According to r2SCAN+rVV10, Cu substituting for Ge in thortveitite-type Sc2Ge2O7 [C2/m] (1 in 8) has a ΔE_sub of 6.31 eV. According to r2SCAN, CZSiS [Pmn2₁, No. 31] has a heat of formation of -0.70 eV per atom. At the DD-r2SCANH level, a B dopant on an Al site (site 2 of 2) in ordered Ga₀.₆₂₅Al₀.₃₇₅Sb [Pm, No. 6] (sublattice concentration 1/6) shows a calculated largest eigenvalue gap in the neighborhood of the Fermi level of 0.904 eV and a calculated E_LUMO − E_HOMO of 0.904 eV. According to r2SCAN, a neutral Sn-site vacancy (8-fold site) in CsRb₃Cd₂Sn₂ [Pm, No. 6] (calculated in a cell of 32 atoms) (remark: doubtful: the moment doesn't fit the electron count, so bands are partly filled on this k-mesh) has a M_tot per cell of 0.724 μB and a highest spin moment of any atom of 0.039 μB. At the PBEsol level, ordered Hg₀.₂Zn₀.₈Te [I4̄m2, No. 119] shows a compression modulus of 48 GPa. At the PBEsol level, the (110) surface plane of Pt₂Pd [I4/mmm, No. 139] (film thickness 5.9 Å) shows a N(E) within ~0.2 eV of EF of 1.985 states/eV per atom. According to PBEsol, a neutral Sr vacancy in Sr2HfSnO6 [P21/c] (40-atom cell) has a M_tot per cell of 1.998 μB and a highest spin moment of any atom of 0.153 μB. At the r2SCAN+D3(BJ)-ATM level, YAlCO [R3̄m, No. 166] shows a heat of formation of -1.90 eV per atom. At the r2SCAN level, the (100) surface of BaAgGaGe2 [I-4m2] (9.2 Å film) shows an average nearest-neighbor distance of 2.756 angstrom, a vertical distance between the film's topmost and bottommost nuclei of 7.191 angstrom and a min. internuclear distance of 2.531 angstrom. At the optPBE-vdW level, 1T-platinum(IV) selenide shows a N(E) within ~0.4 eV of EF of 0.249 states/eV per atom. According to HSE06, a sheet of Fe₂NiTe₂ (remark: doubtful: this k-mesh is coarse for a metal) has a work function Φ of 4.35 eV. At the MACE-MPA-0 (machine-learned potential) level, a Te dopant on a S site in Zr₂S [P3̄m1, No. 164] (sublattice concentration 1/9) shows a ΔE_sub of 2.55 eV.